| Formula | Case | Method | Remark | Initial-state zinc 1s core-electron binding energy minus its mean value in the film without defects [eV] | Initial-state ΔBE(Zn 1s) vs. the same atom without the defect [eV] |
|---|---|---|---|---|---|
| non-crystalline In–Ga–Zn oxide with [In]:[Ga]:[Zn] = 1:3:6 | Zn atom (bonded to 4 O; 2.96 Å from the defect) at an O vacancy (charge +2; the missing O was bonded to 1 Ga and 3 Zn; nearest metals Zn at 1.9 Å, Zn at 2.4 Å, Ga at 2.8 Å, Zn at 3.0 Å and Zn at 3.1 Å) | r2SCAN | not checked against measurements; a learned potential made the glass; without the cell's charged background, about 0.2 eV higher per unit of positive charge; with the core hole its sign may differ | 0.37 | 0.46 |
| amorphous indium zinc oxide with an atomic In:Zn ratio of 1:1 | Zn atom (bonded to 4 O; 2.13 Å from the defect) at an O vacancy holding one H (charge -1; as H on metal; the missing O was bonded to 2 In and 1 Zn; nearest metals In at 1.9 Å, Zn at 2.1 Å, In at 2.2 Å, In at 3.2 Å and Zn at 3.6 Å) | r2SCAN | not checked against measurements; a learned potential made the glass; the structure isn't a minimum in HSE06; it may ionize in a larger cell; metals trap two of the electrons, and in HSE06 such forms are almost never as stable as charge +1; without the cell's charged background, about 0.2 eV higher per unit of positive charge; with the core hole its sign may differ | -0.15 | 0.03 |
| InGaZnO₄ in a low-density amorphous state at 5.53 g/cm³ | Zn atom (bonded to 5 O; 2.37 Å from the defect) at interstitial H (charge +1; as a hydroxyl; nearest metals Zn at 2.3 Å, Zn at 2.4 Å, In at 2.5 Å, Ga at 2.7 Å and Ga at 3.4 Å) | r2SCAN | not checked against measurements; a learned potential made the glass; without the cell's charged background, about 0.2 eV higher per unit of positive charge; with the core hole its sign may differ | 0.39 | 0.01 |
| amorphous indium zinc oxide with an atomic In:Zn ratio of 1:3 | Zn atom (bonded to 4 O and 1 H; to 4 O without the defect; 1.74 Å from the defect) at interstitial H (charge -1; as H on metal; nearest metals Zn at 1.7 Å, Zn at 1.7 Å, Zn at 2.9 Å, In at 2.9 Å and Zn at 3.1 Å) | r2SCAN | not checked against measurements; a learned potential made the glass; usually not the lowest form at this charge; without the cell's charged background, about 0.2 eV higher per unit of positive charge; with the core hole its sign may differ | 0.58 | 0.15 |